Simulation summary

Q: What does r²SCAN give for an O atom (bonded to 1 In, 1 Ga and 2 Zn; 3.97 Å from the defect) at interstitial H (charge -1; as a hydroxyl; nearest metals Zn at 2.3 Å, Ga at 2.4 Å, Zn at 2.6 Å, Ga at 2.7 Å and Zn at 2.7 Å) in amorphous InGaZnO4 (remark: not checked against measurements; a learned potential made the glass; the structure isn't a minimum in HSE06; it may ionize in a larger cell; metals trap two of the electrons, and in HSE06 such forms are almost never as stable as charge +1; includes a lasting rearrangement of the glass; without the cell's charged background, about 0.2 eV higher per unit of positive charge; with the core hole its sign may differ)?
A: The initial-state oxygen 1s core-electron binding energy minus its mean value in the film without defects is 0.19 eV and the initial-state O 1s core-level shift (CLS) from the same atom's binding energy in the pristine structure is 0.21 eV.